DFT results

SSeSn in #186, two-dimensional structure, number of layers: 3; DFT (LDA); cleavage energy Ecl: 0.22 J/m^2
Cd3Mg3Se4Te2 in #156, Te-site Sb (Sb_Te) (next to 4 Cd), 1 out of 8; DFT-r2SCAN; unit-cell parameter a: 4.366 angstrom; cell parameter along the c axis: 21.59 angstrom; avg. dopant–NN distance (4 neighbors): 2.757 angstrom; volume change per atom: -0.220 %
Co2Fe in I4/mcm; MACE-MPA-0 (machine-learned potential); formation energy per atom: 0.28 eV per atom
(100)-oriented InN4ScY2 surface in #25, slab thickness = 11.9 Å; DFT-HSE06; E_vac − E_CBM: 1.87 eV
(100)-oriented BrCl5Cs2Os surface in #107, slab thickness = 10.9 Å; HSE12s; ionisation energy: 6.50 eV
BMg2Pd2Pt4 in #139; r2SCAN+rVV10; atomic volume: 14.5 Å^3/atom
CoHfRhSc in #216, Rh-site Ir (Ir_Rh), 1 out of 8; DFT-r2SCAN; unit-cell parameter a: 6.411 angstrom; avg. dopant–NN distance (8 neighbors): 2.775 angstrom; volume change per atom: 0.086 %
cubic perovskite strontium ferrate(IV) in #221, Fe-site Cd (Cd_Fe), 1 out of 7; r2SCAN+rVV10; substitution energy: 3.02 eV